| Crystal | Space group | Case | Functional | Remark | Result |
|---|---|---|---|---|---|
| the reaction Ni(CH2CHCH2)2* → Ni(CH2CHCH2)(CH2CCH2)* + H* on Ni-terminated δ-Ni2Si(100) (axes b < a < c) precovered with 6.7 CH3 per nm² | - | 1.05 nm² cell | harmonic transition-state theory on optB88-vdW//rev-vdW-DF2 | the same calculation in rev-vdW-DF2 missed its lab check on clean surfaces' barriers; the layer rearranges into a higher form than its reference, and a lower one may exist; may be too fast, as any rise to the separated fragments isn't counted | log10 of the forward rate constant in s⁻¹ (200 °C) 1.0; log10 of the forward rate constant in s⁻¹ (300 °C) 2.9; log10 of the forward rate constant in s⁻¹ (400 °C) 4.3; log10 of the reaction probability per collision from the gas (300 °C, if the layer doesn't block it) -8.2 |
| baddeleyite-type HfO<sub>2</sub> | - | Si-Si pair (Si<sub>Hf</sub>–Si<sub>Hf</sub>), minimum-energy configuration at every charge state | DD-r2SCAN | not checked against measurements | transition level above valence band (0/-2) 5.43 eV; pressure coefficient of the transition level's height above the valence band (0/-2) 31 meV/GPa; pressure coefficient of the transition level's depth below the conduction band (0/-2) -23 meV/GPa |
| MoC | P-6m2 | Au migration by the vacancy mechanism, on C's site, paired with a vacancy of C | r2SCAN | not checked against measurements; the host rearranges differently round the pair and the lone vacancy | solute-vacancy binding energy (positive if they attract) 0.87 eV |
| (1 1 0) CdSe surface | #216 | Cd atom 0.71 Å beneath the outermost atom of a relaxed 1×1 slab, Cd–Se-terminated on both sides, thickness 19.5 Å, interlayer spacing 2.17 Å at the cleavage plane | r2SCAN | - | outward displacement from the bulk site -0.53 Å; lateral displacement from the bulk site 0.46 Å; Bader charge 0.75 e; shortest Cd-Se distance 2.583 Å |
| Nb | #229 | interstitial F diffusion | PBEsol on rescaled r2SCAN geometries | not checked against measurements | migration barrier for diffusion in three dimensions (without zero-point energy) 0.53 eV; migration barrier for diffusion in three dimensions (with zero-point energy from r2SCAN) 0.52 eV |
| Pt(MeCp)Me3 adsorbed on Ge(100)-(2×1), with one OH and one H on each dimer, and every OH on the same side of the row | - | coverage 0.78 × 10¹⁴ cm⁻², molecular state | r2SCAN+rVV10 | - | shortest nonbonded distance from adsorbate Pt to surface H 2.50 Å; largest change in Pt-C bond length on adsorption -0.015 Å |
| bare Mo(110) | - | band of the skeletal bend at O bonded to C and two Mo (mixed with the Mo-O stretch of O bonded to C and two Mo; one mode per cell) at the reacting site after the step OMe* → H2C=O* + H* (earlier: OMe is adsorbed alone), 1.1 nm² cell | rev-vdW-DF2 | such values missed their lab check in r2SCAN+rVV10; the product may have lower forms | harmonic wavenumber 337 cm-1 |
| one Zr atom on free-standing monolayer 1H-WS2 with O in place of one S of the upper face | - | - | rev-vdW-DF2 on r2SCAN+rVV10 geometries | not checked against measurements; assumes that the spin changes freely | barrier to pass through the sheet from where it lands (from above) 3.82 eV; barrier to pass through the sheet from where it lands (from below) 2.59 eV |
| reaction AlCl* → Al* + Cl* on Al/Rh-terminated RhAl(110) precovered with 5.9 Cl per nm² | - | in-plane cell area 1.01 nm² | RPBE//rev-vdW-DF2 | any barrier to entering the layer is left out; only an estimate, as no saddle converged; the top lies below the separated reactants or products | energy of the transition state relative to the gas-phase reactant -0.11 eV |
| HfZrO4 | Pc | N on O's site next to Si on Hf's site, polar orthorhombic phase, Hf and Zr in alternate (001) planes, charge +2, at a 4-fold site of O, C1 symmetry, local vibrational mode: the 2nd highest of 4 | r2SCAN | its lab check passed, but had no case like this | isotope shift of the harmonic wavenumber (³⁰Si in place of ²⁸Si at the defect's Si) -11.9 cm-1; isotope shift of the harmonic wavenumber (¹⁸O in place of ¹⁶O at an O 1.64 Å from the defect's Si) -15.6 cm-1 |
| surface reaction of adsorbed SiH<sub>4</sub> with adsorbed F, giving adsorbed SiH<sub>3</sub> and HF, on Si-terminated tetragonal MoSi<sub>2</sub>(112) carrying 16.9 pre-adsorbed F per nm² | - | in-plane cell area 1.24 nm² | optB88-vdW//rev-vdW-DF2 | not checked against measurements; the surface itself rearranges; the layer rearranges into a higher form than its reference, and a lower one may exist; the layer has a lower arrangement that the search missed; may include a further rebuilding of the surface | reaction energy (each species adsorbed separately) 1.13 eV |
| vapor-phase conversion of SiH<sub>2</sub>(CH<sub>2</sub>CH<sub>3</sub>)(N(CH<sub>3</sub>)<sub>2</sub>) to SiH(CH<sub>2</sub>CH<sub>3</sub>)<sub>2</sub>(N(CH<sub>3</sub>)<sub>2</sub>) through ligand exchange with Zn(C<sub>2</sub>H<sub>5</sub>)<sub>2</sub> (coproduct ZnH(C<sub>2</sub>H<sub>5</sub>)) | - | - | r2SCAN-D4//ωB97X-D3(BJ) | not checked against measurements | reaction enthalpy at 298 K -29.2 kJ/mol |
| (CH3)2NNH2 adsorbed on Ru(0001) precovered with 1.3 dmpd per nm² | - | 1.59 nm² cell, dmpd: 2,4-dimethylpentadienyl | rev-vdW-DF2 | - | shortest bond from adsorbate N to surface Ru 2.20 Å; C-N bond length within the adsorbate 1.48 Å; N-N bond length within the adsorbate 1.48 Å |
| Al<sub>3</sub>Cu<sub>2</sub> | #164 | free-standing (10-10) slab, 0.78 nm thick,, thickness 7 atomic layers, two Al-terminated surfaces, T = 300 K, I ∥ [0001] | RPBE on rescaled r2SCAN geometries | not checked against measurements | ballistic conductance per width 5.09 G₀/nm; ballistic conductance per cross-sectional area 0.496 ×10¹⁵ S/m²; ratio to the bulk's ballistic conductance per area 0.807; ratio to the bulk's conductivity (at the same constant relaxation time) 0.568 |
| ferroelectric LiTaO3 | R3c | Hf on Li's site | HSE06 | spin-orbit coupling matters here, and is left out; less sure for a partly filled d or f shell; the host's gap is unsure | transition level below conduction band (+3/+2) 0.26 eV |
| BN | F-43m | (110) surface, 19.1 Å slab, cut between atomic planes 1.28 Å apart, with B and N outermost on both sides, reconstructed in a cell of 2.55 × 7.22 Å, for the N atom 0.98 Å below the outermost atom | r2SCAN | - | Bader charge -2.27 e; shortest N-B distance 1.459 Å |
| gas-phase TS for protolytic formation of Ta(NH<sub>2</sub>)<sub>2</sub>I<sub>3</sub> from Ta(NH<sub>2</sub>)I<sub>4</sub> and NH<sub>3</sub> with release of HI | - | elementary reaction 1 of 2 in the spin-singlet route | ωB97X-D3(BJ) | - | Ta-I distance (bond that the reaction breaks) 4.00 Å; Ta-I Mayer bond order (bond that the reaction breaks) 0.20; H-N distance (bond that the reaction breaks) 1.05 Å; H-N Mayer bond order (bond that the reaction breaks) 0.85; Ta-N distance (bond that the reaction forms) 2.26 Å; Ta-N Mayer bond order (bond that the reaction forms) 0.56 |
| amorphous gallium zinc oxide with an atomic Ga:Zn ratio of 5:1 | - | Ga atom (bonded to 4 O at 1.84 to 1.90 Å), no defects, quench #5 | HSE06 on r2SCAN geometries | such values missed their lab check; a learned potential made the glass | quadrupole coupling C_Q of ⁷¹Ga 21.6 MHz |
| gas-phase ligand exchange Hf(N(CH3)2)3Cp + AlH3 → HfH(N(CH3)2)3 + AlH2Cp | - | - | PW6B95-D3(BJ)//ωB97X-D3(BJ) | not checked against measurements | transition-state enthalpy at 298 K (relative to the separated reactants, singlet path, step 1 of 2) -18.4 kJ/mol |
| O interstitial in amorphous In-Ga-Zn-O (In:Ga:Zn = 1:4:1) | - | charge -1, with O bonded to Ga at 1.87 Å, In at 2.21 Å | r2SCAN | a learned potential made the glass; a lower form of another sort isn't counted | Bader charge of that O -0.91 e |
| short-circuited TaN(111)/Hf<sub>0.5</sub>Zr<sub>0.5</sub>O<sub>2</sub>(001)/TaN(111) capacitor with a polar Pca2_1 film and Ta-terminated electrodes | - | 8 cation planes thick, ordered alloy, rock-salt TaN strained to fit the film, abrupt single-domain model, polarization counted from cubic fluorite, with 1 O removed for each outermost cation at its top interface, polarized toward the top interface | HSE06 band edges on the r2SCAN+rVV10 line-up | this method missed its lab check; an electrode reconstructed | electron barrier (interface that the polarization points away from) 1.36 eV; electron barrier (interface that the polarization points toward) 0.92 eV; hole barrier (interface that the polarization points away from) 4.38 eV; hole barrier (interface that the polarization points toward) 4.83 eV |
| the gas-phase protolysis RuCl4 + N2H4 → Ru(NH2NH)Cl3 + HCl | - | - | ωB97X-D3(BJ) | a ground state's spin is unsure; spin-contaminated | activation entropy at 298 K and 1 bar (from separated reactants, singlet path) -172.6 J/(mol K); zero-point contribution to the activation enthalpy (from separated reactants, singlet path) -4.7 kJ/mol |
| bare bixbyite In2O3(111) | - | ligand transfer O* + CF4 → O-CF3* + F*, which hands F to a top In atom (originally bonded to 5 O), 1.78 nm² cell | transition-state theory on rev-vdW-DF2//r2SCAN+rVV10 | not checked against measurements; the ligand ends on another atom | log10 of the rate of crossing the barrier in s⁻¹ (from the gas at 1 Torr, per free site, 150 °C) -23.1; log10 of the rate of crossing the barrier in s⁻¹ (from the gas at 1 Torr, per free site, 250 °C) -18.2; log10 of the rate of crossing the barrier in s⁻¹ (from the gas at 1 Torr, per free site, 350 °C) -14.9; log10 of the rate constant of crossing the barrier in s⁻¹ (from the adsorbed state, 150 °C) -15.3; log10 of the rate constant of crossing the barrier in s⁻¹ (from the adsorbed state, 250 °C) -10.1; log10 of the rate constant of crossing the barrier in s⁻¹ (from the adsorbed state, 350 °C) -6.6 |
| 4H-SiC | - | Ga-Sc pair (Ga<sub>Si</sub>–Sc<sub>Si</sub>), minimum-energy configuration at every charge state | DD-r2SCAN | not checked against measurements | lowest principal value of the elastic dipole (positive if it expands the crystal) (charge -1, Fermi level at the valence band top) 15.8 eV; middle principal value of the elastic dipole (positive if it expands the crystal) (charge -1, Fermi level at the valence band top) 21.4 eV; highest principal value of the elastic dipole (positive if it expands the crystal) (charge -1, Fermi level at the valence band top) 22.0 eV |